First-principles data

DySBr (space group Pmmn, orthorhombic), (001) face, top layer Br, then Dy, from the bulk band edges by HSE06 (remark: 4f levels left out) -> VBM depth below vacuum 7.52 eV
Fe0.25Mn0.75Pt (space group P4/mmm, tetragonal), random solid solution by r2SCAN (remark: One of its two starts of the spins gave no result, and may have been far lower, so its energies are only upper limits) -> mixing energy 90.6 meV/atom, regular-solution interaction parameter 0.966 eV per shared site, total spin moment per atom 2.15 μB/atom, ρ 14.07 g cm⁻³, relative volume of mixing ΔV_mix/V_Vegard 1.8 %